At the HSE06 level, Mg2Sc3Ag (space group P4/mmm, no. 123) shows a K0 of 60 GPa.
At the MACE-MPA-0 (machine-learned potential) level, ordered MnGaAl0.5In0.5 (space group Amm2, no. 38) shows a K0 of 75 GPa.